DFT results

PtAgCu2 [P2/m] was studied in PBEsol, where its E_f equals 0.00 eV/atom.

Within r2SCAN+SOC, ScZrIn [I4mm] is found to have a mean density of states in a window of roughly ±0.2 eV centred on EF of 0.657 states/eV per atom and an average vF of 3.531 10⁵ m/s.

Within PBEsol, BaSWO6 [P3] is found to have a calculated min. direct gap of 3.233 eV.

Within r2SCAN, GeAl2ZrO6 [P-3m1] is found to have an E_f of -2.64 eV/atom.

Ta5NbN6 [P-62m] was studied in PET-OMat-S (machine-learned potential), where its average volume per atom equals 10.8 Å³ per atom.

Within PBEsol+SOC, Rb2RuClBr5 [I4mm] is found to have a mean density of states in a window of roughly ±0.2 eV centred on EF of 0.580 states/eV per atom, a largest local spin magnetic moment μ_spin of 1.338 μB and a maximum absolute local orbital moment of 0.228 μB.

TiRh5 [Cmmm] (-2% uniaxial strain along [001]) was studied in r2SCAN, where its lattice parameter a equals 3.833 Å, its b equals 11.56 Å, its c lattice constant equals 3.738 Å, its crystallographic density Dx equals 11.27 g cm⁻³, its average nearest-neighbor distance ⟨dNN⟩ equals 2.672 Å and its minimum first-shell coordination distance d_min of Ti equals 2.677 Å.

Within r2SCAN, Ga5N2PAs2 [R3m] is found to have an average volume per atom of 17.4 Å³ per atom.

V2O [P-3m1] (fixed Ti2O cell) was studied in LDA (VWN), where its calculated band gap equals 0.00 eV.

Within N12, AuCuS [Cmcm] is found to have a lowest zone-center optical phonon frequency (negative if imaginary) of 53.67 cm⁻¹.

Within HSE06, Cd2ZnSeS2 [Cmc2_1] is found to have a largest normal-mode wavenumber at the simulation cell's Brillouin-zone center of 301.8 cm⁻¹.

Within PBEsol, CaLaIrGa [Amm2] is found to have a Poisson's ratio (Hill) of 0.322, a longitudinal acoustic velocity (polycrystalline average) of 3.589 km/s, a shear sound speed (polycrystalline) of 1.841 km/s and a Debye temperature (elastic) of 212.8 K.